{"formula": "elementary step H2* + Cl* ⟶ HCl* + H* on Cl-precovered Mo(110) at 8.9 Cl per nm²", "case": "supercell area of 1.12 nm²", "xc": "optB88-vdW//rev-vdW-DF2", "remark": "the same calculation in rev-vdW-DF2 missed its lab check on clean surfaces' barriers; the layer rearranges into a higher form than its reference, and a lower one may exist; the barrier may be too high, as the path starts above the reactants' lowest state", "reverse activation barrier from the separately adsorbed products [eV]": 0.68}